First-principles data

[PBEsol] trigonal As2BeGe (P3m1), (11-20) face, 3.8 Å film: mean nearest-neighbour (NN) spacing = 2.229 Å, height difference between the highest and lowest nuclei in the film = 2.360 Å, closest atom–atom distance = 2.176 Å
[PBE] monoclinic Pd2S3Te (P21), (001) face, 6.2 Å film (remark: doubtful: the cells may differ in a second way, such as a distortion that only some of them made, so their differences needn't come from the stated change): mean nearest-neighbour (NN) spacing = 2.339 Å, height difference between the highest and lowest nuclei in the film = 5.239 Å, closest atom–atom distance = 2.177 Å
[PBEsol] monoclinic magnesium metagermanate (MgGeO3) (C2/m), (100) face, 6.2 Å film: mean nearest-neighbour (NN) spacing = 1.830 Å, height difference between the highest and lowest nuclei in the film = 6.090 Å, closest atom–atom distance = 1.766 Å
[PBE] trigonal NiPdSeTe (P3m1), (11-20) face, 5.9 Å film: mean nearest-neighbour (NN) spacing = 2.466 Å, height difference between the highest and lowest nuclei in the film = 4.099 Å, closest atom–atom distance = 2.341 Å
[PBEsol] Li2AlGa2As (P3m1), (11-20) surface, 8.5 Å film: mean nearest-neighbour (NN) spacing = 2.622 Å, height difference between the highest and lowest nuclei in the film = 7.132 Å, closest atom–atom distance = 2.541 Å
[PBEsol] rhombohedral IrRu (R-3m), (11-20) face, 6.7 Å film: mean nearest-neighbour (NN) spacing = 2.567 Å, height difference between the highest and lowest nuclei in the film = 5.104 Å, closest atom–atom distance = 2.547 Å
[PBE] rhombohedral Al2In3P5 (R3m), (11-20) face, 4.1 Å film: mean nearest-neighbour (NN) spacing = 2.413 Å, height difference between the highest and lowest nuclei in the film = 2.716 Å, closest atom–atom distance = 2.303 Å
[PBE] Cd3F2Br4 (I4/mmm), (100) surface, 12.2 Å film: mean nearest-neighbour (NN) spacing = 2.443 Å, height difference between the highest and lowest nuclei in the film = 11.93 Å, closest atom–atom distance = 2.076 Å
[rev-vdW-DF2] Fe2PBr (P4mm), sheet, 1 layer: mean nearest-neighbour (NN) spacing = 2.361 Å, thickness between the outermost atoms = 3.383 Å, lattice parameter a = 3.485 Å
[PBEsol] hexagonal AgCo (P-6m2), (11-20) face, 8.0 Å film: mean nearest-neighbour (NN) spacing = 2.437 Å, height difference between the highest and lowest nuclei in the film = 7.082 Å, closest atom–atom distance = 2.215 Å
[LDA] monoclinic RhRu2 (C2/c), (001) face, 6.4 Å film: mean nearest-neighbour (NN) spacing = 2.556 Å, height difference between the highest and lowest nuclei in the film = 4.197 Å, closest atom–atom distance = 2.541 Å
[PBE] tetragonal Ba-122, (101) face, 7.6 Å film (remark: doubtful): mean nearest-neighbour (NN) spacing = 2.494 Å, height difference between the highest and lowest nuclei in the film = 5.726 Å, closest atom–atom distance = 2.256 Å
[PBEsol] trigonal CN2Ti3 (P-3m1), (10-10) face, 10.4 Å film: mean nearest-neighbour (NN) spacing = 2.005 Å, height difference between the highest and lowest nuclei in the film = 9.133 Å, closest atom–atom distance = 1.883 Å
[r2SCAN] antifluorite Rb2S (Fm-3m), (111) surface, 9.0 Å film: mean nearest-neighbour (NN) spacing = 3.365 Å, height difference between the highest and lowest nuclei in the film = 6.742 Å, closest atom–atom distance = 3.363 Å
[PBE] tetragonal NbO4Ti (I-4m2), (100) face, 5.9 Å film: mean nearest-neighbour (NN) spacing = 1.908 Å, height difference between the highest and lowest nuclei in the film = 4.773 Å, closest atom–atom distance = 1.804 Å
[PBEsol] alpha-cristobalite silicon dioxide, (001) face, 7.0 Å film: mean nearest-neighbour (NN) spacing = 1.585 Å, height difference between the highest and lowest nuclei in the film = 6.118 Å, closest atom–atom distance = 1.524 Å
[PBE] InAlAsSb (P2221), (110) surface, 8.8 Å film: mean nearest-neighbour (NN) spacing = 2.586 Å, height difference between the highest and lowest nuclei in the film = 7.541 Å, closest atom–atom distance = 2.471 Å
[PBEsol] orthorhombic CoRu (Cmcm), (001) face, 7.8 Å film: mean nearest-neighbour (NN) spacing = 2.388 Å, height difference between the highest and lowest nuclei in the film = 5.994 Å, closest atom–atom distance = 2.303 Å
[PBE] C40 TaSi2 (P6422), (0001) surface, 8.8 Å film: mean nearest-neighbour (NN) spacing = 2.602 Å, height difference between the highest and lowest nuclei in the film = 6.789 Å, closest atom–atom distance = 2.545 Å
[PBEsol] hcp Pd (P63/mmc), (10-10) surface, 14.1 Å film: mean nearest-neighbour (NN) spacing = 2.695 Å, height difference between the highest and lowest nuclei in the film = 12.22 Å, closest atom–atom distance = 2.676 Å
[PBE] FeB-type hafnium monosilicide, (001) face, 7.9 Å film: mean nearest-neighbour (NN) spacing = 2.555 Å, height difference between the highest and lowest nuclei in the film = 6.826 Å, closest atom–atom distance = 2.424 Å
[PBE] rhombohedral CdMgTe2 (R3m), (11-20) face, 7.0 Å film: mean nearest-neighbour (NN) spacing = 2.780 Å, height difference between the highest and lowest nuclei in the film = 5.038 Å, closest atom–atom distance = 2.753 Å
[PBE+D3(BJ)] trigonal Hf3S4Se4Zr (P3m1), isolated sheet, 2 layers: mean nearest-neighbour (NN) spacing = 2.588 Å, thickness between the outermost atoms = 8.980 Å, average interlayer spacing = 5.937 Å
[PBE] MnP-type rhodium germanide, (001) face, 9.7 Å film: mean nearest-neighbour (NN) spacing = 2.468 Å, height difference between the highest and lowest nuclei in the film = 8.483 Å, closest atom–atom distance = 2.457 Å
[PBE] cubic BiTl (F-43m), (110) face, 9.9 Å film: mean nearest-neighbour (NN) spacing = 3.011 Å, height difference between the highest and lowest nuclei in the film = 8.097 Å, closest atom–atom distance = 3.007 Å
[PBEsol] trigonal CaSb2Zn2 (P-3m1), (11-20) face, 6.6 Å film: mean nearest-neighbour (NN) spacing = 2.734 Å, height difference between the highest and lowest nuclei in the film = 4.843 Å, closest atom–atom distance = 2.625 Å
[PBE] Co2NiSi6 (Immm), (100) surface, 7.6 Å film: mean nearest-neighbour (NN) spacing = 2.320 Å, height difference between the highest and lowest nuclei in the film = 5.881 Å, closest atom–atom distance = 2.291 Å
[PBEsol] cubic MgNi2Sn (Fm-3m), (110) face, 8.6 Å film: mean nearest-neighbour (NN) spacing = 2.566 Å, height difference between the highest and lowest nuclei in the film = 6.816 Å, closest atom–atom distance = 2.493 Å
[r2SCAN] tetragonal SbTeTh (P4/nmm), (100) face, 8.8 Å film: mean nearest-neighbour (NN) spacing = 3.142 Å, height difference between the highest and lowest nuclei in the film = 7.069 Å, closest atom–atom distance = 3.014 Å
[PBE] trigonal Al2CoNi2Ti (P3m1), (11-20) face, 8.2 Å film: mean nearest-neighbour (NN) spacing = 2.441 Å, height difference between the highest and lowest nuclei in the film = 6.286 Å, closest atom–atom distance = 2.330 Å
[PBE] CrB-type calcium monosilicide, (001) face, 3.9 Å film: mean nearest-neighbour (NN) spacing = 2.675 Å, height difference between the highest and lowest nuclei in the film = 2.081 Å, closest atom–atom distance = 2.327 Å
[PBE] trigonal Cd2MgO3 (P3m1), (11-20) face, 8.7 Å film: mean nearest-neighbour (NN) spacing = 2.053 Å, height difference between the highest and lowest nuclei in the film = 7.348 Å, closest atom–atom distance = 1.892 Å